Calculated properties

SevenNet-0 (machine-learned potential) predicts that HgCd2O3 (space group #166) has an elastic constant C44 of 5.07 GPa and a Poisson's ratio (Hill average) of 0.420. PBEsol gives V3Nb (space group P4/mmm) (remark: doubtful) a phonon-limited resistivity at 300 K of 33.3 μΩ cm. HSE06 predicts that ZnHf4P (space group #97) (remark: doubtful: it includes the strain energy of another functional's geometry) has a formation energy of -0.65 eV/atom. HISS predicts that ordered AgIn0.5Al0.5SSe (space group #1) has a calculated smallest direct gap of 2.453 eV, a hole mass (harmonic mean over directions) of 0.563 m_e, a shear modulus (Hill average) of 19.27 GPa, a Young's modulus (Hill average) of 52.17 GPa, a Poisson's ratio (Hill average) of 0.353 and a longitudinal speed of sound in a polycrystal of 4.152 km/s.